* monoclinic VReOF5·4H2O (P21): r2SCAN+U+rVV10 largest atomic magnetic moment 1.60 Bohr magnetons, μ_0M 0.00 T, energy of the lowest non-ferromagnetic order relative to the ferromagnetic state -1 meV per magnetic atom
* monoclinic Se4TaTi2 (C2/m): r2SCAN heat of formation -1.09 eV/atom